crystal, symmetry, theory, result
Co₂PtPdSi₂, P4̄m2, GGA-PBE, elastic constant C33 327.1 GPa; elastic constant C44 52.46 GPa; Poisson's ratio (Hill average) 0.333
Fe₂Co₃Al, P4/mmm, GGA-PBE, elastic constant C33 267.8 GPa; elastic constant C44 132.9 GPa; largest spin moment on one atom 2.783 μB